{"compound": "single interstitial Al atom in a-Si2N2O", "system": "charge 0, mean over cells' lowest sites", "method": "r²SCAN", "remark": "this method missed its lab check; a learned potential made the glass; charge or spin leaves the guest in some cells; the guest binds to a flaw of the glass in some cells", "nearest-neighbour distance from Al [Å]": 1.74}
{"compound": "dissociative electron capture by gaseous C2H3Cl to give CHClCH + H⁻", "system": "parent molecule: chloroethylene", "method": "CCSD(T)//ωB97X-D3(BJ)", "remark": "not checked against measurements", "reaction threshold energy from thermochemistry at 0 K [eV]": 4.05}